## TiN(100) (bare) versus OH-terminated a-SiO2 at 4.1 per nm², initial uptake of GaCl3 with no inhibitor, precursor at 10 Pa
transition-state theory on optB88-vdW//r2SCAN+rVV10 (no better than guessing on published processes) results
remark: r2SCAN+rVV10 missed its lab check on sticking probabilities; first steps on ideal surfaces, not a film's selectivity; one patch of a glass that a learned potential made; the slab has a lower form; this approach missed its lab check on selectivity; uptake on TiN(100) may be too high
log10 of the uptake rate on TiN(100) over that on SiO2 at 150 °C: 0.2
log10 of the uptake rate on TiN(100) over that on SiO2 at 250 °C: 0.6
log10 of the uptake rate on TiN(100) over that on SiO2 at 350 °C: 1.2